Computed values

Compound; System; Theory; Remark; e²Qq/h (¹⁴N) [MHz]; net unpaired spin inside the atomic Voronoi polyhedron [electrons]
h-boron nitride; Si_{B}–H_{i} complex, at the measured lattice, charge +1, spin 1/2, about Cs symmetry, nucleus: N with 3 B at 1.45 to 1.46 Å, 2.84 Å from the atom with the most spin; r²SCAN on HSE06 geometries; this charge is never the stable one; 0.23; 0.101